A neutral Sc self-interstitial (Sc_{i}) in ScHf2Ga9 (P4/mmm) (48-atom cell) was studied in rev-vdW-DF2, where its density of states within about 0.4 eV of the Fermi level equals 0.369 states/eV per atom.
Within DFT (PBEsol), TaSiC2 (R3m) (remark: doubtful: the average over energy may be far from the value at the Fermi level itself, and can even change the other way) is found to have a density of states within about 0.4 eV of the Fermi level of 0.341 states/eV per atom.
Within BEEF-vdW, Gd3Pd3CdSn2 (Amm2) (remark: doubtful: the average over energy may be far from the value at the Fermi level itself, and can even change the other way) is found to have a density of states within about 0.4 eV of the Fermi level of 0.880 states/eV per atom and a spin polarisation near the Fermi level of -32.14 %.
LaPd (P21/m) was studied in hybrid DFT (HSE06), where its density of states within about 0.4 eV of the Fermi level equals 0.623 states/eV per atom.
Within MS-PBEl, Cr2Pd9Sb (P4/mmm) is found to have a density of states within about 0.4 eV of the Fermi level of 0.909 states/eV per atom, a spin polarisation near the Fermi level of 41.92 % and a largest spin moment on one atom of 3.286 μB.
Mg replacing Cu (MgCu) in SrCu4As2 (P42/mnm) (1 in 16) was studied in DFT (r2SCAN), where its density of states within about 0.4 eV of the Fermi level equals 0.220 states/eV per atom.
Within DFT (r2SCAN), a neutral Sn-on-Rh antisite (site 3 of 3) in La2Rh4CuSn3 (P-4m2) (30-atom cell) is found to have a density of states within about 0.4 eV of the Fermi level of 0.518 states/eV per atom.
Within r2SCAN+SOC, Sb replacing Si (SbSi) in NbNi9Si2 (P4/mmm) (1 in 8) is found to have a density of states within about 0.4 eV of the Fermi level of 0.534 states/eV per atom.